Simulation summary

cobalt monoaluminide (space group Pm3̄m), unsupported nanowire of diameter 2.11 nm with its axis along [100], made, 88 atoms per repeat, as Al44Co44
functional: RPBE on rescaled PBEsol geometries
N(EF): 0.504 states/(eV atom)

hexagonal boron nitride, (C_B–V_B) defect complex, at the measured lattice, charge -1, spin 1/2, about Cs symmetry, nucleus: N with 3 B at 1.44 to 1.50 Å, 2.47 Å from the atom with the most spin
functional: r2SCAN on HSE06 geometries
¹⁴N quadrupole coupling constant e²qQ/h: 0.28 MHz
Voronoi atomic spin population ρ: 0.023 electrons

ordered Hf₀.₅Zr₀.₅O₂ (space group Pc), Ag_Hf center, polar orthorhombic phase, Hf and Zr in alternate (001) planes, charge -2, spin 1/2, about C1 symmetry, nucleus: O with 2 Zr at 2.12 to 2.19 Å, 1 Hf at 2.19 Å and 1 Ag at 2.21 Å, 2.21 Å from the atom with the most spin
functional: r2SCAN on HSE06 geometries
remark: the sign means little, as η is near 1
nuclear quadrupole coupling constant of ¹⁷O: 1.34 MHz

In replacing Hf near the interface of an amorphous HfO₂ layer on amorphous InGa₃Zn₂O₈, 5.7 Å into the amorphous HfO2 from interface 2, at a site bonded to 7 O
functional: HSE06
remark: one site in one model; includes a wider rearrangement of the stack; involves a charge at which the stack's own anions bond to each other; not converged with the cell's size; this method missed its lab check; includes rebonding
configuration coordinate displacement ΔQ for the +1/-1 transition: 18.8 amu^½ Å

monoclinic ZrO2 (space group P21/c), Ru on Zr's site, charge 0, spin 1, about C1 symmetry, nucleus: Zr with 7 O at 2.06 to 2.30 Å, 3.34 Å from the atom with the most spin
functional: DD-PBE0 on HSE06 geometries
Voronoi atomic spin population ρ: 0.002 electrons

α-quartz germanium(IV) oxide, (N_O–Hᵢ) defect complex, charge +1, spin 1/2, about C1 symmetry, nucleus: O with 2 Ge at 1.74 to 1.75 Å, 3.28 Å from the atom with the most spin
functional: DD-PBE0 on HSE06 geometries
isotropic hyperfine parameter a for ¹⁷O: -2.08 MHz
A_dip(¹⁷O) (A∥ = A_iso + 2A_dip): -1.01 MHz
nuclear quadrupole coupling constant of ¹⁷O: -7.43 MHz
Voronoi atomic spin population ρ: 0.004 electrons

Cl on O's site in amorphous InGaZnO4 of low density (4.75 g/cm³), at an O site originally bonded to Zn at 1.95 Å, Zn at 2.00 Å, Zn at 2.05 Å, In at 2.06 Å
functional: HSE06 (relaxed in HSE06)
remark: a learned potential made the glass; not checked against measurements; one site in one model; includes a lasting rearrangement of the glass
incorporation energy of ½Cl₂ into the O vacancy (initial charge 0, final charge +1, Fermi energy at the CBM, negative if exothermic): -1.98 eV
incorporation energy of ½Cl₂ into the O vacancy (initial charge +2, final charge +1, Fermi energy at the CBM, negative if exothermic): -2.40 eV

tetragonal SrTiO₃(001) with SrO termination, initially bare, after exchange of 0.8 O/nm², each for 2 Cl, 1.21 nm² cell
functional: r2SCAN+rVV10
remark: from a provisional projection
average Cl–Ti ICOHP of added Cl atoms bonded to 4 Sr and 1 Ti: -0.70 eV
avg. Cl–Ti ICOBI, added Cl coordinated by 4 Sr and 1 Ti atoms: 0.11
mean chlorine–strontium ICOHP for newly added chlorine bonded to 4 strontium and 1 titanium: -0.69 eV
mean Cl–Sr BO from ICOBI for added Cl bound to 4 Sr and 1 Ti: 0.09

Cl migration (inward) at Al₃Ta(110) (Al termination), 1.4 Cl atoms/nm², from its most stable site on the surface to that 2.15 to 5 Å deep
functional: rev-vdW-DF2
remark: not checked against measurements; rough, as the saddle is mainly a motion of other atoms; the saddle leads to a state with a displaced host atom
change in the energy barrier on including zero-point energy: 0.01 eV

gas-phase ligand exchange Ga(CH3)3 + Si(CH3)3(N(CH3)2) → Ga(N(CH3)2)(CH3)2 + Si(CH3)4
functional: transition-state theory with Eckart tunneling on ωB97M-V//ωB97X-D3(BJ)
remark: not checked against measurements
log10(k∞/cm³ molecule⁻¹ s⁻¹) at 100 °C: -33.4
log10(k∞/cm³ molecule⁻¹ s⁻¹) at 200 °C: -30.0
log10(k∞/cm³ molecule⁻¹ s⁻¹) at 300 °C: -27.7
log10(k∞/cm³ molecule⁻¹ s⁻¹) at 400 °C: -26.1

wurtzite GaN (space group P63mc), Fe on Ga's site next to interstitial Be, charge 0, Cs symmetry, local vibrational mode: the 3rd highest of 4 found about its light atoms, in a phonon gap
functional: HSE06 at r2SCAN's lattice
remark: its lab check passed, but had no case like this
harmonic vibrational frequency: 401 1/cm

indium zinc oxide (amorphous, 2 In per 1 Zn), Zn atom (neighbours O at 1.97, 1.98, 2.03 and 2.04 Å; nearest metal Zn at 3.03 Å), defect-free, quenched sample 7
functional: LAK ΔSCF on r2SCAN geometries
remark: not checked against measurements; a learned potential made the glass
ΔEB(Zn 2p) with respect to the pristine-film Zn average: -0.01 eV

platinum (space group Fm3̄m), P–vacancy complex, P next to 8 Pt
functional: r2SCAN+rVV10 on rescaled r2SCAN geometries
remark: not checked against measurements; run without spin, though r2SCAN would give the crystal moments
binding energy of interstitial phosphorus to the vacancy excluding ZPE (positive for attraction): 1.31 eV
P–vacancy binding energy (relative to interstitial P, positive for attraction, with r2SCAN ZPE correction): 1.36 eV

near-interfacial H_i defect in an a-Al₂O₃/a-Si₃N₄ stack, 1.1 Å into the amorphous Si3N4 from interface 2, bonded to 1 O at charge +1, bonded to 1 Al + 1 Si at charge -1
functional: HSE06
remark: one site in one model; shallow levels aren't counted; its depth differs with its charge
q(EF = E_VBM), a-Si₃N₄: 1 e
stable charge state at the CBM of amorphous Si₃N₄: -1 e

hafnium(III) nitride (space group Fm3̄m), Cu_Hf at the (111) CTB with a cation twin plane
functional: RPBE on r2SCAN geometries
remark: not checked against measurements; the reference site may not be converged; a lower structure may be missing
segregation energy at the site closest to the fault plane (negative = bound): 0.717 eV
E_seg at the most stable site near the fault, negative for binding: 0.089 eV

zincite (zinc monoxide), (Cu_Zn–Na_Zn) defect complex, in its lowest form at each charge
functional: DD-r2SCAN
remark: not checked against measurements
acceptor ionization energy (0/1-): 1.10 eV
d(ET − EV)/dp, 0/-1 level: 0 meV/GPa
pressure coefficient of EC − ε(0/-1): 15 meV/GPa

antipolar Pbca phase of Hf₀.₅Zr₀.₅O₂ with Sr substituted on 6.25% of the cation sites and 3.12% of the O sites vacant for charge compensation, clamped to the polar phase's (001) plane at 0% biaxial strain, in its own lowest orientation, one quasi-random Hf15Zr15Sr2O62 cell
functional: r2SCAN+rVV10
remark: not checked against measurements
shortest pseudocubic lattice parameter: 5.046 Å
middle pseudocubic lattice parameter: 5.103 Å
longest pseudocubic lattice constant: 5.275 Å

N replacing O near the interface of an amorphous Al₂O₃ layer on amorphous InGaZnO₄, 2.7 Å into the amorphous InGaZnO4 from interface 2, at a site bonded to 1 Ga + 2 In + 1 Zn
functional: HSE06
remark: one site in one model
total spin moment in charge state +2: 1 μB
nearest-neighbour distance of the N atom (N–O), q = +2: 1.329 Å
net atomic charge on the N atom from IAO population analysis, charge state +2: -0.26 e
largest Hirshfeld-projected spin on any one atom, an N atom, charge state +2: 0.64 μB

interstitial Ni in amorphous AlN, charge 0, mean over cells' lowest sites
functional: r2SCAN
remark: this method missed its lab check; a learned potential made the glass
separation of the nickel atom from its closest neighbor: 1.82 Å

reaction Rh(CH2CHCHCH2)(Cp)* → Rh(cyclo[CCHCHCHCH])(CH2CHCHCH2)* + H* on Rh(111)
functional: rev-vdW-DF2
remark: this method missed its lab check; an adsorbate's ring lies on the surface, and has nearly left its metal
energy barrier for the surface reaction from the adsorbed initial state: 0.54 eV

elemental ruthenium (space group P6₃/mmc), Mo_Ru center, 96-site supercell
functional: r2SCAN
Bader charge on Mo: 0.83 e
minimum Mo-Ru distance: 2.65 Å
off-center displacement of Mo: 0.00 Å
number of atoms in the first coordination shell around Mo: 12
relaxation volume ΔV_rel: 2.0 Å^3
minimum principal value of the elastic dipole tensor Pij: 3.9 eV

rutile (titanium(IV) oxide), Mn_Ti center, charge +1, spin 2, about C1 symmetry, nucleus: O with 1 Mn at 1.96 Å and 2 Ti at 2.19 Å, 1.96 Å from the atom with the most spin
functional: HSE06
remark: a lower, rearranged state exists
smallest-magnitude principal value of the ¹⁷O hyperfine tensor: 18.6 MHz
principal component of A(¹⁷O) with the second-largest magnitude: 20.9 MHz
¹⁷O principal hyperfine coupling constant (largest in magnitude): -76.8 MHz
core-polarisation term of the isotropic ¹⁷O HFCC: 27.1 MHz

PbZrO3 (space group Pbam), interstitial H
functional: r2SCAN with HSE06 band edges
remark: a lower state may be missing; a further charge may be stable; the carriers may be the host's own
upper limit of the stable charge-state range: 1 e
lowest stable defect charge state: -1 e

Sb2Te3, recoiling Sb atom, tetradymite structure, bonded to 6 Te, 140-atom cell at 0 K, at r2SCAN+rVV10's lattice, kicked about 3° off the line of one of its bonds, towards that neighbour, 3° from pointing at a bonded neighbour, 54° from the c axis, on a line that passes 0.1 Å from the Te atom 3.0 Å ahead, one trajectory after a recoil of 14.3 eV
functional: PBEsol on r2SCAN geometries
remark: not checked against measurements
max. PE over trajectory frames (perfect lattice taken as zero): 9.05 eV